First-principles data

According to HSE06, cubic Ba1 Mn1 O6 Sr1 W1(1 1 1) (space group F-43m) (top layer a half layer of Mn, then SrO3, from the bulk band edges) has a VBM depth below vacuum of 4.12 eV.

According to HSE06, the (11-20) surface of Cd5SeS4 (space group R3m) (ending in Cd5SeS4 over Cd5SeS4, from the bulk band edges) has a VBM depth below vacuum of 6.31 eV.

At the r2SCAN level, cubic Ba1 F7 Ta1(1 0 0) (space group Pa-3) (top layer F, then F, F (out of TaF), F, Ta (out of TaF) and F, from the bulk band edges) shows a VBM depth below vacuum of 10.99 eV.

According to HSE06, the (001) surface of SrAg2GeF8 (space group P2/m) (ending in half a plane of Ag over F, from the bulk band edges) has a VBM depth below vacuum of 6.20 eV.